| Formula | Space group | System | Theory | Remark | Result |
|---|---|---|---|---|---|
| wurtzite gallium nitride | - | Ru in an interstitial position, charge +1, spin 1/2, about Cs symmetry, nucleus: N with 4 Ga at 1.92 to 2.03 Å and 1 Ru at 2.50 Å, 2.5 Å from the atom with the most spin | HSE06 hybrid DFT | this charge is never the stable one | nitrogen-14 hyperfine interaction tensor eigenvalue closest to zero 55.0 MHz; ¹⁴N principal hyperfine coupling constant (middle by magnitude) 55.4 MHz; largest-magnitude principal value of the ¹⁴N hyperfine tensor 72.0 MHz; core-polarization contribution to the ¹⁴N isotropic hyperfine coupling constant -4.88 MHz |
| bare Ru(0001) | - | band of the symmetric Ru-N stretch of N bonded to C and three Ru (mixed with the motion of the slab's own bonds; one mode per cell) at the reacting site after the step NMe2* → NMe* + CH3* (earlier: NMe2 is adsorbed alone), 1.0 nm² cell | rev-vdW-DF2 | the product may have lower forms | average length of the bonds undergoing the stretching vibration 2.018 Å |
| chlorine-covered germanium (001) 2×1 surface | - | reaction AsH3(g) + Cl* → AsH2* + HCl(g) (exchange with a surface group; the two bonds swap partners) at a surface Ge atom, 2.56 nm² cell | ωB97M-V//r2SCAN+rVV10 | not checked against measurements | precursor-state adsorption energy before reaction (negative = bound) -0.16 eV; ΔE<sub>rxn</sub> from the separated reactants to the separated products -0.13 eV; reaction energy to the adsorbed product state, referenced to the separated reactants, before desorption -0.25 eV; E<sub>des</sub> of the gaseous product 0.12 eV |
| bixbyite In2O3 | Ia-3 | Cr on In's site, charge +2, spin 1/2, on the In site with 6 O at a mean 2.19 Å, about C2 symmetry, nucleus: In with 6 O at 2.12 to 2.32 Å, 3.35 Å from the atom with the most spin, mean of 2 alike | DD-PBE0 on HSE06 geometries | the isotropic part lacks core polarization | Fermi contact hyperfine parameter a of ¹¹⁵In 58.2 MHz; b(¹¹⁵In) (A∥ = a + 2b) 3.01 MHz |
| amorphous InGaZnO_x (In/Ga/Zn molar ratio 2/1/1) | - | O atom (bonded to 2 In and 1 Ga; 2.51 Å from the defect) at an O vacancy holding two H (charge 0; as two H on metals; the missing O was bonded to 1 In, 2 Ga and 1 Zn; nearest metals Ga at 1.7 Å, Zn at 1.8 Å, In at 2.2 Å, Ga at 3.1 Å and In at 3.7 Å) | r2SCAN meta-GGA | not checked against measurements; a learned potential made the glass; with the core hole its sign may differ | initial-state O 1s binding energy relative to the average for oxygen in the defect-free film -0.49 eV; initial-state chemical shift of the O 1s XPS binding energy from the same atom's defect-free value -0.04 eV |
| reaction NH* + O* → OH* + N* on Si-terminated CoSi2(111) precovered with 9.9 N per nm² | - | 1.12 nm² cell | rev-vdW-DF2 | this method missed its lab check on clean surfaces' barriers; the surface itself rearranges; the layer rearranges into a higher form than its reference, and a lower one may exist; an adsorbed state may be short-lived; the program warned about an electronic state; may include a further rebuilding of the surface; a lower minimum lies just before the saddle | barrier height from the separately adsorbed reactants 0.10 eV |
| cubic zirconium nitride | Fm-3m, #225 | randomly distributed substitutional B on N sites, 2.9 per 100 lattice sites, or 6% of the N sites | LDA on PBEsol geometries | - | density of states at the Fermi level 0.35 states/(eV atom) |
| regular Hf-O bond near the interface of HfO<sub>2</sub> on Si(001) | - | 1.7 Å into the amorphous HfO2 from interface 1, the upper (001) face of Si against HfO2, total charge 0, reaction: among the atoms of Hf-O + HF, a step that breaks Si-O, O-Hf, O-H and Hf-F and forms Si-F, O-H and O-Hf | HSE06 hybrid DFT | one path at one site in one model; a more direct path may be much lower; not checked against measurements | TS energy referenced to the separated reactants, neutral site and gas-phase HF 1.82 eV |